Simulation summary

When Cs2SrZn2S4 [C2/m] is calculated with evGW@r2SCAN, the calculated band gap is 4.58 eV.